AgScPt$_2$Ga$_2$ in P-3m1 by r²SCAN -> enthalpy of formation -0.78 eV/atom
MgZr$_3$N in Pm-3m by SCAN -> enthalpy of formation -0.84 eV/atom
SnSi$_3$O$_8$ in C2 by PBEsol+D3(BJ) (remark: doubtful: it includes the strain energy of another functional's geometry) -> enthalpy of formation -2.40 eV/atom
CrAl in Fd-3m by GGA-PBEsol -> enthalpy of formation -0.08 eV/atom
Ba$_2$SrInO in P4/mmm by BLYP -> enthalpy of formation -1.34 eV/atom
Ga$_2$GeTe$_4$ in I-4m2 by GGA-PBEsol -> enthalpy of formation -0.07 eV/atom
Ti$_2$GaC in R3m by r²SCAN -> enthalpy of formation -0.86 eV/atom
SrMnTeO6 in P312 by GGA-PBEsol -> enthalpy of formation -1.89 eV/atom
Sc3Y2Al2N7 in R3m by HSE -> enthalpy of formation -1.65 eV/atom
In$_5$PSb$_4$ in R3m by PET-OMat-S (machine-learned potential) -> enthalpy of formation -0.10 eV/atom
ZnGeAs$_2$ in P-4m2 by HSE (remark: doubtful: it includes the strain energy of another functional's geometry) -> enthalpy of formation -0.21 eV/atom [lab value: ZnGeAs2 (I-42d): formation enthalpy = -0.19 eV/atom]
NaZn$_2$AlSe$_4$ in P1 by GGA-PBEsol -> enthalpy of formation -0.76 eV/atom
Zr$_2$S$_3$Se in Cm by rVV10 -> enthalpy of formation -1.27 eV/atom
La$_2$NiCuSi$_4$ in Amm2 by MS-B86bl (remark: doubtful: it includes the strain energy of another functional's geometry) -> enthalpy of formation -0.70 eV/atom
Au2Sn in Fm-3m by PET-OMat-S (machine-learned potential) -> enthalpy of formation -0.06 eV/atom
NiAuAgIn in F-43m by LAK (remark: doubtful: it includes the strain energy of another functional's geometry) -> enthalpy of formation 0.10 eV/atom